rVV10 predicts that a two-dimensional crystal of MoSSe (space group P-3m1) (1 monolayer) (remark: doubtful) has an E_vac − E_VBM of 5.4 eV.

DFT-LDA gives Ga6TeSe5 (space group Cm) a conduction-band effective mass of 0.10 m₀.

DFT-LDA predicts that N(O) in a sheet of CdH2O2 (substitution level 1/14) (remark: doubtful) has a work function of 3.7 eV.

PET-MAD-S 1.6 (machine-learned potential) predicts that TiSnO4 (space group I-4m2) has a volume of 13 Å^3/atom.

r2SCAN meta-GGA gives YIn2GaN4 (010) (space group Cm) (t_film = 5.4 Å) an E_vac − E_VBM of 4.6 eV.

EAM (force field) gives tetragonal CuZr2 (001) (t_film = 22.1 Å) a surface energy per unit area of 1.3 J/m².

SevenNet-l3i5 (machine-learned potential) gives Na3AsSe3 (space group P213) an E_f of -0.8 eV per atom.

vdW-DF-C09 predicts that a sheet of ZrNCl (space group R-3m) (1 layer) has an E_vac − E_VBM of 6.7 eV.

r2SCAN meta-GGA predicts that HfAl (space group P4/mmm) has an a-axis lattice constant of 2.991 Å and a unit-cell edge length c of 4.142 Å.

GGA-PBEsol gives a neutral Se vacancy in Hf2S3Se (space group P3m1) (24-atom cell) (remark: doubtful) a cell spin magnetic moment of 0.007 μB.

PBE+D3(BJ) gives Sb2S3 (space group C2/m) a calculated smallest valence-to-conduction band gap at the same k-point of 0.866 eV. Experiment gives Sb2S3 (Pnma) a smallest direct gap of 1.72 eV (single crystal, optical absorption).

r2SCAN+rVV10 gives N(i) (q = 0) in BN (space group F-43m) (32-atom host supercell) a cell spin magnetic moment of 1 μB and a largest atomic spin magnetic moment of 0.340 μB.

RPBE predicts that Sr substituting for Sc in Y3ScCu4 (space group Im-3m) (1 in 4) has a density of electronic states g(E) within roughly 0.4 eV on either side of the Fermi level of 0.752 states/eV per atom.

PBEsol+D3 gives AuCuSb2 (10-10) (space group P-3m1) (t_film = 14.8 Å) (remark: doubtful) a density of electronic states g(E) within roughly 0.2 eV on either side of the Fermi level of 0.325 states/eV per atom.

PET-OMat-S (machine-learned potential) gives zinc-blende CuCl (110) (t_film = 13.1 Å) a surface energy per unit area of -0.1 J/m².

PBE+D3 predicts that a two-dimensional crystal of As2S3 (space group P21/c) (thickness of 2 layers) has a calculated smallest valence-to-conduction band gap at the same k-point of 1.942 eV. Measurements on bulk As2S3 (phase not stated) find a smallest direct gap of 2.8 eV (single crystal, absorption).

MACE-MPA-0 (machine-learned potential) predicts that Al(Sn) in vacancy-ordered double perovskite Cs2SnCl6 (space group Fm-3m) (substitution level 1/4) has a substitution energy E_sub of -1.2 eV.

GGA-PBE predicts that Bi(Hf) in a sheet of HfTiS2Se2 (doped with 16.7% bismuth) has a thickness between the outermost atoms of 3.138 Å, a doped-site bond distance d_avg, averaged over the 6 nearest neighbours of 2.810 Å and a per-atom area change ΔA/A0 of 1.612 %.

HSE06 hybrid DFT predicts that a two-dimensional crystal of ordered W0.5Mo0.5Te2 (space group Pmmn) (1 monolayer) has a calculated smallest valence-to-conduction band gap at the same k-point of 1.580 eV.

GGA-PBE predicts that Te(Ga) (q = 0) in a sheet of GaTe (biaxial strain ε∥ = +2.4%, cell size 36 atoms) has a thickness between the outermost atoms of 5.151 Å, a mean outward displacement of first-shell atoms from the defect site of 0.362 Å and a maximum host-atom displacement of 0.444 Å.

HSE06 hybrid DFT gives MnHgSeTe (11-20) (space group P3m1) (t_film = 8.8 Å) (remark: not the ground state) a net spin moment of 1.2 Bohr magnetons per atom.

GGA-PBE gives Si(Ge) (q = 0) in WGe2SiO8 (space group Immm) (24-atom host supercell) a density of electronic states g(E) within roughly 0.4 eV on either side of the Fermi level of 0.231 states/eV per atom.

GGA-PBE gives Mg3Pr (space group Fm-3m) (remark: not the ground state; doubtful) a density of electronic states g(E) within roughly 0.4 eV on either side of the Fermi level of 2.497 states/eV per atom and a spin polarization near EF of 78.54 %.

GGA-PBE predicts that CoNiAl2 (space group P4/mmm) has an E_f of -0.6 eV per atom.

HSE06@PBE predicts that a sheet of MgCdCl4 (space group C2/m) (1 layer) has an E_vac − E_VBM of 8.9 eV.

GGA-PBE predicts that ordered NiGe0.5Si0.5 (010) (space group Pmc21) (t_film = 16.9 Å) has a work function of 4.1 eV.

GGA-PBEsol gives ordered Cd0.5Hg0.5Te (space group P-4m2) a ρ of 6.850 g/cm3, an average distance from each atom to its closest neighbor of 2.815 Å, a Hg–neighbour distance averaged over the 4 closest atoms of 2.822 Å and a Cd–neighbour distance averaged over the 4 closest atoms of 2.813 Å.

WC gives SrCuSb (space group P63/mmc) (remark: doubtful) a density of electronic states g(E) within roughly 0.2 eV on either side of the Fermi level of 0.051 states/eV per atom.

revTPSS gives Va(Sb) (q = 0) (site 2 of 2) in a sheet of GeSb2STe3 (28-atom host supercell) a calculated largest energy gap near the Fermi level of 0.542 eV and a calculated ε(lowest unoccupied) − ε(highest occupied) of 0.000 eV.

GGA-PBEsol gives body-centered cubic W (111) (t_film = 7.3 Å) an average distance from each atom to its closest neighbor of 2.584 Å, a film thickness (nucleus to nucleus) of 5.878 Å and a smallest interatomic separation of 2.513 Å.

GGA-PBE predicts that a two-dimensional crystal of ordered MoSe0.5S1.5 (remark: doubtful) has an electron affinity (EA) of 3.7 eV.

r2SCAN meta-GGA predicts that B31 NiSi (001) (t_film = 5.6 Å) (remark: doubtful: it includes the strain energy of another functional's geometry) has a surface energy per unit area of 1.9 J/m².